* monoclinic HfO2 in P21/c, Ti on Hf's site next to a vacancy of Hf: HSE06 (remark: some electrons of Ti_Hf–v_Hf(-5) may be the host's own; Ti_Hf–v_Hf(-5) may not be converged; Ti_Hf–v_Hf can rearrange into a lower defect; v_Hf(-4) may not be converged) association energy (positive = bound) for Ti_Hf^{-} + V_Hf^{4-} -> (Ti_Hf–V_Hf)^{5-} -0.58 eV
* ZrHfO4 in Pc, no. 7, (Y_Zr–Ga_Hf) defect complex, ordered alloy structure: PBE0 (remark: the host may rearrange around Ga_Hf–Y_Zr(+1); the host may rearrange around Ga_Hf(+1)) association energy (positive = bound) for Ga_Hf^{+} + Y_Zr^{0} -> (Ga_Hf–Y_Zr)^{+} 1.22 eV
* theta-Al2O3 in C2/m, no. 12, (N_O–F_O) defect complex: HSE06 association energy (positive = bound) for p-type limit, EF = Ev -1.45 eV, association energy (positive = bound) for EF = Ev + Eg/2 0.88 eV, association energy (positive = bound) for n-type limit, EF = Ec 0.11 eV, association energy (positive = bound) for neutral defects 4.56 eV
* baddeleyite (ZrO2), (H_i–Al_Zr) defect complex: PBE0 (remark: the host may rearrange around Al_Zr–H_i(+2); the host may rearrange around Al_Zr(+1)) association energy (positive = bound) for Al_Zr^{+} + H_i^{+} -> (Al_Zr–H_i)^{2+} 0.09 eV
* α-quartz SiO2 in P3221, Mg on Si's site next to interstitial F: r2SCAN (remark: Mg_Si–F_i(-3) may not be converged; Mg_Si–F_i can rearrange into a lower defect; F_i can rearrange into a lower defect) association energy (positive = bound) for Mg_Si^{2-} + F_i^{-} -> (Mg_Si–F_i)^{3-} -1.26 eV
* ZnGaInO4 in P2/m, no. 10, (W_In–Sn_In) defect complex, ordered alloy structure: r2SCAN (remark: Sn_In–W_In(+4) may not be converged; W_In(+3) may not be converged) association energy (positive = bound) for Sn_In^{+} + W_In^{3+} -> (Sn_In–W_In)^{4+} -0.91 eV
* ZnO, (S_O–Li_Zn) defect complex: HSE06 (remark: Li_Zn–S_O(+5) can rearrange into a lower defect; Li_Zn–S_O(+5) may not be converged; a level of Li_Zn(0) may be missing; Li_Zn probably holds its hole too weakly here; the host may rearrange around S_O(+2)) association energy (positive = bound) for Li_Zn^{0} + S_O^{2+} + 3 h⁺ -> (Li_Zn–S_O)^{5+} 3.31 eV
* beta-Ga2O3 in C2/m, no. 12, (Si_Ga–Si_Ga) defect complex: PBE0 association energy (positive = bound) for Si_Ga^{+} + Si_Ga^{+} -> (Si_Ga–Si_Ga)^{2+} -0.30 eV
* 4H-SiC in P63mc, B on C's site next to interstitial C: HSE06 association energy (positive = bound) for n-type limit, EF = Ec -0.17 eV, association energy (positive = bound) for neutral defects 2.47 eV